Calculated properties

PBEsol on HSE06 geometries gives the (La_Hf + W_Hf) complex in monoclinic HfO₂ (charge -1, spin 1, about C1 symmetry, nucleus: Hf with 7 O at 2.04 to 2.24 Å, 3.49 Å from the atom with the most spin) a site spin magnetisation (Voronoi-cell integration) of 0.006 electrons.

DD-PBE0 on HSE06 geometries predicts that Ag on Si's site in 3C-SiC (F-43m) (3C polytype, charge -2, spin 1/2, about C3v symmetry, nucleus: Si with 4 C at 1.87 to 1.89 Å, 4.6 Å from the atom with the most spin, mean of 3 alike) has a site spin magnetisation (Voronoi-cell integration) of 0.004 electrons.